{"compound": "bare Cu(111) surface", "system": "one impact of a neutral 25 eV Ar atom, launched straight down at a 0 K slab, toward a spot 0.1 Å from the highest Cu atom, on a line 0.10 Å from a top Cu and 1.36 Å from another Cu 2.1 Å below the top, depths counted down from the highest host atom, negative values lying above it", "method": "r2SCAN molecular dynamics", "remark": "one trajectory, not a mean", "potential energy gained by the system at time 513.7 fs [eV]": 5.54}
{"compound": "reconstructed adsorbate-free β-Si3N4(0001)", "system": "one impact of a neutral 5 eV Cl atom, θ = 0°, aim point 0.1 Å from the topmost Si, impact parameter 0.10 Å to an Si 0.6 Å below the top and 1.66 Å to an N at the top, T = 0 K, depth positive below the host's top atom, negative above", "method": "r2SCAN molecular dynamics", "remark": "one trajectory, not a mean", "potential energy gained by the system at time 119 fs [eV]": 1.46, "potential energy gained by the system at time 161.2 fs [eV]": 1.17, "potential energy gained by the system at time 203.3 fs [eV]": 0.72, "potential energy gained by the system at time 245.4 fs [eV]": 0.05}
{"compound": "reconstructed F-terminated a-Al2O3 surface", "system": "one impact of a neutral 15 eV Ar atom, 0° incidence, targeted 0.1 Å from the highest atom, which is F, passing 0.07 Å from F 1.3 Å over the top and 0.98 Å from Al level with the top, 0 K slab, z positive into the surface from the host's highest atom", "method": "r2SCAN molecular dynamics", "remark": "the total energy wasn't well conserved; one trajectory, not a mean; a learned potential made the glass", "potential energy gained by the system at time 397.9 fs [eV]": 5.22, "potential energy gained by the system at time 439.9 fs [eV]": 4.95}
{"compound": "initially bare Ge(100), with buckled dimers (p(2×2)), then modified (added HCl: 0.8 per nm²)", "system": "recoil ejection of Cl from the surface, kick along the outward normal to the Cl atom, which has 1 Cl-Ge bond to the surface and is outermost, 1.28 nm² cell at 0 K, one trajectory after a recoil of 4.011 eV", "method": "r2SCAN molecular dynamics", "potential energy gained by the system at time 13.13 fs [eV]": 0.89, "potential energy gained by the system at time 24.12 fs [eV]": 1.67, "potential energy gained by the system at time 41.72 fs [eV]": 2.45, "potential energy gained by the system at time 61.52 fs [eV]": 2.91, "potential energy gained by the system at time 83.52 fs [eV]": 3.15}
{"compound": "bare W(100) surface", "system": "one impact of a neutral 25 eV He atom, projectile launched perpendicular to the surface, aimed to miss top-layer tungsten by 0.90 Å and tungsten 1.5 Å deep by 1.31 Å, 0 K substrate, depths taken from the highest host atom, negative above it", "method": "r2SCAN molecular dynamics", "remark": "one trajectory, not a mean", "potential energy gained by the system at time 0.4 fs [eV]": 0.04, "potential energy gained by the system at time 2.2 fs [eV]": 0.14, "potential energy gained by the system at time 4.1 fs [eV]": 0.38, "potential energy gained by the system at time 6 fs [eV]": 1.35, "potential energy gained by the system at time 8.1 fs [eV]": 9.15, "potential energy gained by the system at time 10.5 fs [eV]": 7.36}
{"compound": "Si0.5Ge0.5 (100) (2×1) dimer-reconstructed surface, one H per dimer atom, with 19.6 extra O/nm²", "system": "recoil ejection of SiO from the surface, kick along the outward normal to the group SiO as a whole with ligands that it shared with its neighbours, which has 2 Si-O, 1 Si-Ge and 1 O-Si bonds to the surface and whose Si lies 4.75 Å below the highest atom, 1.22 nm² cell at 0 K, one trajectory after a recoil of 16.37 eV", "method": "r2SCAN molecular dynamics", "remark": "may be off, as the trajectory didn't conserve energy well", "potential energy gained by the system at time 121.59 fs [eV]": 11.26, "potential energy gained by the system at time 154.59 fs [eV]": 10.68, "potential energy gained by the system at time 192.09 fs [eV]": 10.83, "potential energy gained by the system at time 229.59 fs [eV]": 11.30, "potential energy gained by the system at time 265.59 fs [eV]": 10.70}
{"compound": "GaN(0001), with three Cl for every four top Ga atoms", "system": "one impact of a neutral 15 eV Ar atom, incident along the normal, aimed at a point 0.1 Å from the middle of the widest gap between the top atoms, on a line that passes 0.89 Å from Ga 0.1 Å below the top and 0.96 Å from N 0.7 Å below the top, slab at 0 K, depths below the host's highest atom, negative above it", "method": "r2SCAN molecular dynamics", "remark": "one trajectory, not a mean", "potential energy gained by the system at time 53.5 fs [eV]": 8.12, "potential energy gained by the system at time 59.1 fs [eV]": 8.30, "potential energy gained by the system at time 101.2 fs [eV]": 8.06, "potential energy gained by the system at time 143.3 fs [eV]": 7.87, "potential energy gained by the system at time 162.9 fs [eV]": 6.81, "potential energy gained by the system at time 202.2 fs [eV]": 5.10}
{"compound": "Br-terminated Si(100)-(2×1) (one Br per dimer atom)", "system": "one impact of a neutral 25 eV F atom, 0° incidence, line of flight 0.93 Å from Br located 2.1 Å above the top and 0.70 Å from Si located at the top, surface temperature 0 K, depths relative to the host's highest atom, below positive", "method": "r2SCAN molecular dynamics", "remark": "one trajectory, not a mean", "potential energy gained by the system at time 0.6 fs [eV]": -0.46, "potential energy gained by the system at time 4.5 fs [eV]": -0.55, "potential energy gained by the system at time 8.4 fs [eV]": -0.71, "potential energy gained by the system at time 12.3 fs [eV]": 0.65, "potential energy gained by the system at time 16.6 fs [eV]": 9.07, "potential energy gained by the system at time 21.6 fs [eV]": 1.61}
{"compound": "α-cristobalite SiO2(101) with 4.9 F per nm²", "system": "recoil ejection of SiF from the surface, kick 50° from the outward normal at a random open azimuth to the group SiF as a whole, which has 3 Si-O bonds to the surface and whose Si lies 1.45 Å below the highest atom, 1.63 nm² cell at 0 K, one trajectory after a recoil of 29.55 eV", "method": "r2SCAN molecular dynamics", "potential energy gained by the system at time 90.76 fs [eV]": 17.60}
{"compound": "(-111) facet of monoclinic HfO2, bare before replacement of O by 2 Br at 3.1 nm⁻²", "system": "recoil ejection of HfBr2 from the surface, E_kick = 30.62 eV away from the surface along its normal, on HfBr2 as a whole incl. bridging ligands, single run, 4 Hf-O and 3 Br-Hf anchoring bonds, Hf 2.50 Å below the topmost atom, 1.31 nm² cell, 0 K", "method": "r2SCAN molecular dynamics", "potential energy gained by the system at time 312.98 fs [eV]": 18.48}
{"compound": "bare MgO(100)", "system": "recoil ejection of O from the surface, kick 50° from the outward normal at a random open azimuth to the O atom, which has 5 O-Mg bonds to the surface and is outermost, 1.41 nm² cell at 0 K, one trajectory after a recoil of 13.41 eV", "method": "r2SCAN molecular dynamics", "potential energy gained by the system at time 55.8 fs [eV]": 9.59, "potential energy gained by the system at time 67.3 fs [eV]": 10.14}
{"compound": "initially bare TiN(111), ending in Ti, then modified (N replaced by 3 Cl: 3.2 per nm²)", "system": "recoil ejection of Cl from the surface, 5.047 eV Cl recoil perpendicular to and away from the surface, outermost site, 3 Cl–Ti surface bonds, cell area 0.93 nm², 0 K, one run", "method": "r2SCAN molecular dynamics", "potential energy gained by the system at time 10.07 fs [eV]": 0.68, "potential energy gained by the system at time 21.82 fs [eV]": 1.69, "potential energy gained by the system at time 35.43 fs [eV]": 2.50, "potential energy gained by the system at time 48.54 fs [eV]": 3.05, "potential energy gained by the system at time 65.38 fs [eV]": 3.49, "potential energy gained by the system at time 85.03 fs [eV]": 3.73}
{"compound": "initially clean Al(110) surface with F at a coverage of 6.7 × 10¹⁴ cm⁻²", "system": "recoil ejection of AlF from the surface, AlF with its shared ligands kicked outward normal to the surface, its Al bonded to 7 surface Al atoms and its F atoms making 1 bonds to surface Al, Al 3.85 Å under the uppermost atom, 0.90 nm², 0 K, one run at 4.446 eV recoil", "method": "r2SCAN molecular dynamics", "potential energy gained by the system at time 13.79 fs [eV]": 0.80, "potential energy gained by the system at time 26.03 fs [eV]": 1.80, "potential energy gained by the system at time 47 fs [eV]": 2.58, "potential energy gained by the system at time 79.69 fs [eV]": 2.68, "potential energy gained by the system at time 128.72 fs [eV]": 3.35, "potential energy gained by the system at time 171.22 fs [eV]": 3.45}
{"compound": "O/Mo(110) (2×1), θ = 0.5 ML, threefold-hollow adsorption", "system": "one impact of a neutral 50 eV Ar atom, incident at 30° from the normal, on a line that passes 0.18 Å from Mo at the top and 1.82 Å from O 1.1 Å above the top, slab at 0 K, depths below the host's highest atom, negative above it", "method": "r2SCAN molecular dynamics", "remark": "one trajectory, not a mean", "potential energy gained by the system at time 113.6 fs [eV]": 25.01, "potential energy gained by the system at time 533.6 fs [eV]": 8.05}
{"compound": "pristine Cu2O(111)", "system": "recoil ejection of O from the surface, one trajectory with 7.456 eV imparted along the outward normal to O lying 1.14 Å below the uppermost atom and held to the surface by 4 O-Cu bonds, 1.24 nm² surface cell at 0 K", "method": "r2SCAN molecular dynamics", "potential energy gained by the system at time 5.78 fs [eV]": 0.65, "potential energy gained by the system at time 11.86 fs [eV]": 1.37, "potential energy gained by the system at time 17.33 fs [eV]": 2.60, "potential energy gained by the system at time 25.28 fs [eV]": 4.51, "potential energy gained by the system at time 36.19 fs [eV]": 5.42, "potential energy gained by the system at time 48.06 fs [eV]": 5.65}